- Rb2SeBr4I2 in C2/m: r²SCAN (remark: doubtful) CBM effective mass 0.37 m0
- Ag3AlGa2Se6 in P31m: r²SCAN CBM effective mass 0.09 m0
- Al6Si5 in R-3c: LDA CBM effective mass 0.25 m0
- LaInS3 in Pnma: PBEsol CBM effective mass 0.81 m0